| Compound | System | Functional | Computed band gap [eV] | expt. |
|---|---|---|---|---|
| layered hexagonal ScN | -3% [0001] uniaxial strain | r²SCAN | 0.73 | unstrained ScN (Fm-3m): band gap = 0.9 eV |